WMo2Si6, (001) film, about 10 Å thick ({100} on the underlying tetragonal axes) by DFT (PBEsol) => work function 4.84 eV
monoclinic ordered ZrSi0.5Ge0.5 (space group P21/m), (010) surface, film 3.9 angstroms in thickness by r2SCAN meta-GGA => work function 3.92 eV
rhombohedral Cl2 In1 Y1 (space group R3m), freestanding sheet, number of layers: 3 by PBE+D3(BJ) (remark: doubtful) => work function 4.56 eV
Al2 Cu1, film, in (101) orientation,, about 10 Å thick, with platinum in place of the outermost copper by PW91 => work function 4.64 eV